* SrLaI3 in Cmc21: r2SCAN+rVV10 formation energy -1.52 eV atom⁻¹